[DFT (PBEsol)] MnCu₂SiSe₄ in I4̄2m, tetragonal, ε_biax = +1.6% in the (001) plane, all other strains zero: frequency of the lowest Γ-point optical mode (negative values denote imaginary frequencies) = 54.94 1/cm
[rev-vdW-DF2] CaCl₂ in P3̄m1, trigonal: frequency of the lowest Γ-point optical mode (negative values denote imaginary frequencies) = 162.5 1/cm, average lattice thermal conductivity at 300 K = 4.633 W/m-K, phonon thermal conductivity perpendicular to the c-axis at 300 K = 6.440 W/m-K, Tr(κL)/3 at 300 K with zero isotopic mass variance = 4.705 W/m-K [expt.: CaCl2 (Pnnm): thermal conductivity = 0.04 W/(cm K)]
[PET-OMat-S (machine-learned potential)] GaCoBa₂ in R3m, rhombohedral, -0.5% [112̄0] uniaxial strain: frequency of the lowest Γ-point optical mode (negative values denote imaginary frequencies) = 41.95 1/cm
[DFT (PBEsol)] GaNi₂Ca in R3̄m, rhombohedral: frequency of the lowest Γ-point optical mode (negative values denote imaginary frequencies) = 104.9 1/cm, basal-plane resistivity due to electron-phonon scattering at 300 K = 8.483 μΩ·cm, c-axis ρe-ph at 300 K = 44.85 μΩ·cm, λe-ph = 0.334, average distance an electron travels between collisions at 300 K = 8.461 nm
[DFT (PBEsol)] ZnCaPN in P4/nmm, tetragonal: frequency of the lowest Γ-point optical mode (negative values denote imaginary frequencies) = -138.4 1/cm
[r²SCAN+D4] Mg₂SrP₂O₈ in R3̄, rhombohedral: frequency of the lowest Γ-point optical mode (negative values denote imaginary frequencies) = 92.08 1/cm, average high-frequency dielectric constant = 2.750, zero-frequency electronic refractive index (directional average) = 1.658, birefringence (ne − no) = -0.002
[DFT (r2SCAN)] Mg₃SSe₂ in Immm, orthorhombic: frequency of the lowest Γ-point optical mode (negative values denote imaginary frequencies) = 114.0 1/cm, average lattice thermal conductivity at 300 K = 6.143 W/m-K, Tr(κL)/3 at 300 K with zero isotopic mass variance = 6.260 W/m-K
[PET-MAD-S 1.6 (machine-learned potential)] RuWNbC₃ in Amm2, orthorhombic: frequency of the lowest Γ-point optical mode (negative values denote imaginary frequencies) = 129.8 1/cm
[DFT (r2SCAN)] TaInO₄ in Cmmm, orthorhombic: frequency of the lowest Γ-point optical mode (negative values denote imaginary frequencies) = 10.00 1/cm
[PET-OMAD-S (machine-learned potential)] Cu₄CaP₂ in R3̄m, rhombohedral, -0.5% biaxial strain parallel to (0001): frequency of the lowest Γ-point optical mode (negative values denote imaginary frequencies) = 89.15 1/cm
[MACE-MPA-0 (machine-learned potential)] Sc6O in P-31m: frequency of the lowest Γ-point optical mode (negative values denote imaginary frequencies) = 143.8 1/cm
[DFT (PBEsol)] CdScLaZn in F4̄3m, cubic: frequency of the lowest Γ-point optical mode (negative values denote imaginary frequencies) = 88.31 1/cm
[MACE-MPA-0 (machine-learned potential)] PtCo in Pmma, orthorhombic: frequency of the lowest Γ-point optical mode (negative values denote imaginary frequencies) = 75.75 1/cm
[SevenNet-0 (machine-learned potential)] SnSiC in P3̄m1, trigonal, +1.5% [11̄00] uniaxial strain: frequency of the lowest Γ-point optical mode (negative values denote imaginary frequencies) = 55.29 1/cm
[DFT (PBEsol)] Mg₂CaNAs in P4/mmm, tetragonal: frequency of the lowest Γ-point optical mode (negative values denote imaginary frequencies) = -60.27 1/cm
[DFT (PBEsol)] InScY₂N₄ in P4/mmm, tetragonal, -1.5% biaxial strain parallel to (001): frequency of the lowest Γ-point optical mode (negative values denote imaginary frequencies) = -221.6 1/cm